HSE predicts that Au2AgPd3In2 in No. 21 has a N(E) within ~0.2 eV of EF of 0.281 states/eV per atom.
HSE03 predicts that Rh2Ni3 in No. 71 ((100) biaxial strain, ε∥ = -1.5%, ε⊥ = 0) has a N(E) within ~0.2 eV of EF of 0.415 states/eV per atom, a spin polarization around the Fermi energy of -47.74 %, a maximum site-projected spin moment of 1.134 μ_B, an elastic strain energy of -11.54 meV/atom and an average in-plane stress (σxx + σyy)/2 (tensile > 0) of -4.175 GPa.
HSE gives NdScSi in No. 139 a N(E) within ~0.2 eV of EF of 0.821 states/eV per atom, a spin polarization around the Fermi energy of 84.92 % and a maximum site-projected spin moment of 3.488 μ_B.
rVV10 predicts that NbMoS2Se2 in No. 187 has a N(E) within ~0.2 eV of EF of 0.611 states/eV per atom, a VRH shear modulus G of 26.55 GPa, a VRH Young's modulus of 67.93 GPa, a C11 of 162.9 GPa, a C12 of 49.33 GPa and a C13 of 13.51 GPa.
GGA-PBEsol predicts that RhPd2Sn in No. 123 (lattice parameters set to RhNi2Sn values) has a N(E) within ~0.2 eV of EF of 0.785 states/eV per atom and an average vF of 3.309 10⁵ m/s.
r²SCAN predicts that Y2Sc2CAs2 in No. 139 (lattice parameters set to Y2Sc2CSb2 values) has a N(E) within ~0.2 eV of EF of 0.963 states/eV per atom.
GGA-PBEsol gives TaNbCo3Cu in No. 160 a N(E) within ~0.2 eV of EF of 1.193 states/eV per atom.
HISS predicts that Pd4InGaAl4 in No. 12 (uniaxial ε_[001] = -3%, ε⊥ = 0) has a N(E) within ~0.2 eV of EF of 0.198 states/eV per atom, an elastic strain energy of 10.61 meV/atom and a uniaxial stress (tension positive) of -7.118 GPa.
r²SCAN+D3(BJ) predicts that PtNbSe4 in No. 10 has a N(E) within ~0.2 eV of EF of 0.550 states/eV per atom.
DFT-LDA predicts that Mn2AlGe in No. 107 has a N(E) within ~0.2 eV of EF of 0.618 states/eV per atom and an average vF of 2.085 10⁵ m/s.
DFT-LDA predicts that YZnGa in No. 186 (8 GPa) has a N(E) within ~0.2 eV of EF of 0.149 states/eV per atom.
LDA (VWN)+SOC predicts that MgZrAuAg in No. 216 has a N(E) within ~0.2 eV of EF of 0.486 states/eV per atom and an average vF of 4.606 10⁵ m/s.